First-principles data

| Compound | Space group | Functional | Relative energy of the PbFCl-type form by the RPA [meV per atom] | Absolute RPA energy difference from the PbFCl-type form [meV per atom] |
|---|---|---|---|---|
| half-Heusler ZrNiSn | F-43m, No. 216 | the RPA on a second structure type (on r2SCAN's orbitals) | 211 | 211 |